r2SCAN+rVV10 gives a 5-layer stack of WS2 in AbA BcB CaC AcA CbC stacking (sites lettered from the bottom, anions in capitals) a spacing between the facing atomic planes of layers 1 and 2 (from the bottom) of 3.129 Å, a spacing between the facing atomic planes of layers 2 and 3 (from the bottom) of 3.119 Å, a spacing between the facing atomic planes of layers 3 and 4 (from the bottom) of 3.128 Å and a spacing between the facing atomic planes of layers 4 and 5 (from the bottom) of 3.130 Å.